crystal	space group	case	theory	ΔE_f [eV]
YRhPdIn	F-43m	neutral In-on-Rh antisite, 32-atom cell, from the pure elements	PET-MAD-S 1.6 (machine-learned potential)	1.04